Computed values

Calculations on Os2B3 (P63/mmc) with SCAN+rVV10 yield a volume of 9 Å³ per atom. Calculations on CaMnSe₂ (R3̄m) with DFT (LDA) (remark: not the ground state) yield a volume of 21 Å³ per atom. With PET-OMat-S (machine-learned potential), we obtain for In3GaSb4 (I-42m) a formation energy of -0.1 eV per atom. Calculations on RhSrGeSi₂ (I4mm) with PBEsol+DMFT yield a largest lasting moment of a d shell in the paramagnet of 0.000 μB, a largest instantaneous moment of a d shell of 1.109 μB and a mass enhancement of the quasiparticles of 1.019. Calculations on Pd₃Zr₂Si (R3̄m) with DFT (r2SCAN) yield a formation energy of -0.7 eV per atom. With DFT-PBEsol, we obtain for MoTi₃ (Immm) a density of 6.189 g/cm³, a mean distance to the nearest neighbour of 2.623 Å, a lattice constant a of 3.158 Å, a lattice constant b of 4.534 Å, a lattice constant c of 8.978 Å and a mean distance from the Ti site to its 8 nearest neighbours of 2.794 Å. Calculations on PF₅ (P6₃/mmc) with DFT (LDA) yield a volume of 12 Å³ per atom. With DFT (LDA), we obtain for ZnRuK₂C₆N₆ (Fm3̄m) a hole mass (harmonic mean over directions) of 2.019 m_e. Calculations on BaSi₂ (P6/mmm) (-3% biaxial strain in the (11-20) plane) with DFT (r2SCAN) (remark: doubtful) yield an energy relative to the unstrained cell of 13.46 meV/atom. Calculations on MnCo4Ga3 (R-3m) with hybrid DFT (HSE06) (remark: doubtful: the run may have ended in a false, metastable or unconverged electronic or spin state) yield a density of states within about 0.2 eV of the Fermi level of 0.369 states/eV per atom, a spin polarisation near the Fermi level of -41.50 % and a largest spin moment on one atom of 4.009 μB. With DFT (r2SCAN), we obtain for NbAlBa₂O₆ (Fm3̄m) (+2.4% uniaxial strain along [111], other dimensions held) (remark: without LO-TO splitting) a highest zone-center phonon of 736 cm⁻¹. Calculations on Cd₂Mg₃Sr (P6/mmm) with PET-OMat-S (machine-learned potential) yield a formation energy of -0.2 eV per atom. Calculations on NbSi₃C₄ (R3m) with OFR2 yield a density of states within about 0.2 eV of the Fermi level of 0.378 states/eV per atom. With MACE-MPA-0 (machine-learned potential), we obtain for Hf₄CN₃ (P4/mmm) a formation energy of -1.7 eV per atom. With PET-OMAD-S (machine-learned potential), we obtain for CdPb₆S₇ (I4/mmm) (remark: without LO-TO splitting) a highest zone-center phonon of 276 cm⁻¹. Calculations on MnRh2Al3 (P4/mmm) (+3% biaxial strain in the (110) plane) with MS1 yield a density of states within about 0.2 eV of the Fermi level of 0.317 states/eV per atom, a spin polarisation near the Fermi level of 11.72 %, a largest spin moment on one atom of 2.246 μB, an energy relative to the unstrained cell of 15.81 meV/atom and a mean in-plane stress, positive in tension of 7.053 GPa. Calculations on ordered Sc₂Hf₀.₅Zr₀.₅Co₃ (I4/mmm) with DFT (r2SCAN) yield a lowest optical phonon at the zone centre (negative if imaginary) of 92.84 cm⁻¹. Calculations on Al₃MgSr₂ (Cm) with hybrid DFT (HSE06) yield a formation energy of -0.2 eV per atom. Calculations on GaBP₂ (P4̄m2) (-1.6% uniaxial strain along [100]) with DFT (LDA) yield an energy relative to the unstrained cell of 2.631 meV/atom and a uniaxial stress, positive in tension of -3.384 GPa. With hybrid DFT (HSE06), we obtain for LaMg₆Ca (P6̄m2) (remark: doubtful: it includes the strain energy of another functional's geometry) a formation energy of -0.1 eV per atom. Calculations on Al₃Fe₂Mn (Cmmm) with DFT (r2SCAN) yield a density of states within about 0.4 eV of the Fermi level of 0.558 states/eV per atom, a spin polarisation near the Fermi level of -40.68 %, a highest zone-centre vibration of the computed cell of 387.9 cm⁻¹ and a largest spin moment on one atom of 3.106 μB. Calculations on Ta2WMoC4 (Amm2) with hybrid DFT (HSE06) yield a calculated band gap of 0.0 eV. Calculations on AuCsF₆ (R3̄m) (+0.5% biaxial strain in the (0001) plane) with r2SCAN+SOC yield a calculated smallest direct gap of 2.848 eV. With PET-OMat-S (machine-learned potential), we obtain for ordered ScAl₀.₅Ga₀.₅ (Fm3̄m) a bulk modulus of 76 GPa.